With optB88-vdW, we obtain for neutral antisite sulfur on the molybdenum sublattice (site 2 of 2) in TiMo2ReS8 (Pmm2, #25) (24-atom cell, chemical potentials of the pure elements) (remark: doubtful: it includes the strain energy of another functional's geometry) an E_form of 4.45 eV.
With PET-OMat-S (machine-learned potential), we obtain for neutral antisite scandium on the indium sublattice in Sc2InN3 (Immm, #71) (30-atom cell, chemical potentials of the pure elements) an E_form of -4.66 eV.
With PBE, we obtain for a neutral Ba vacancy in BaPdF4 (I4/mcm) (24-atom cell, from the pure elements) an E_form of 9.68 eV.
With PET-OMat-S (machine-learned potential), we obtain for a neutral Cr vacancy in TiCrC2 (R-3m) (28-atom cell, from the pure elements) an E_form of 4.39 eV.
Calculations on a neutral missing molybdenum atom (site 2 of 2) in delta-molybdenum mononitride (P6_3mc, #186) (molybdenum-rich, 32 atoms/cell) with MACE-MPA-0 (machine-learned potential) yield an E_form of 0.97 eV.
Calculations on a neutral missing selenium atom (5-fold site) in La4Se3O4 (Amm2, #38) (33-atom cell, chemical potentials of the pure elements) with optB86b-vdW (remark: doubtful: it includes the strain energy of another functional's geometry) yield an E_form of 0.83 eV.
Calculations on a neutral missing tin atom in ordered Sn0.125Ge0.625Si0.25 (P3m1, #156) (32-atom cell, chemical potentials of the pure elements) with PBE+D3(BJ) (remark: doubtful: it includes the strain energy of another functional's geometry) yield an E_form of 1.19 eV.
With PBEsol, we obtain for a neutral Zr vacancy in Zr3N4 (I-43d) (28-atom cell, Zr-rich) an E_form of 11.38 eV.
With PBE, we obtain for a neutral Ga vacancy (next to 4 Sb) in Ga2AlAsSb2 (Imm2) (30-atom cell, from the pure elements) an E_form of 2.14 eV.
Calculations on a neutral missing germanium atom (site 4 of 5) in ordered Si0.125Ge0.875 (Amm2, #38) (silicon-rich, 32 atoms/cell) with PBE (remark: doubtful) yield an E_form of 2.24 eV.
With SevenNet-l3i5 (machine-learned potential), we obtain for a neutral copper interstitial defect in In2GeSiO7 (Cm, #8) (33-atom cell, chemical potentials of the pure elements) an E_form of 2.39 eV.
Calculations on a neutral native nitrogen interstitial in AlB2N3 (Cmc2_1, #36) (48-atom cell, chemical potentials of the pure elements) with SevenNet-0 (machine-learned potential) yield an E_form of 2.98 eV.
With PBE+D3, we obtain for a neutral missing sulfur atom (next to 2 Si and 1 Sn) in ordered Sn0.5Si0.5SSe (Pm, #6) (24-atom cell, chemical potentials of the pure elements) an E_form of 1.27 eV.
Calculations on a neutral missing oxygen atom (site 6 of 6) in ordered Hf0.75Zr0.25O2 (Pmm2, #25) (24-atom cell, chemical potentials of the pure elements) with PBE yield an E_form of 6.11 eV.
With PET-OMat-S (machine-learned potential), we obtain for a neutral missing selenium atom (site 4 of 6) in a sheet of BiSb3Se6 (20-atom cell, chemical potentials of the pure elements) an E_form of 1.84 eV.
Calculations on a neutral missing titanium atom (site 1 of 2) in PbTi3O8 (Cmmm, #65) (24-atom cell, chemical potentials of the pure elements) with r2SCAN yield an E_form of 15.96 eV.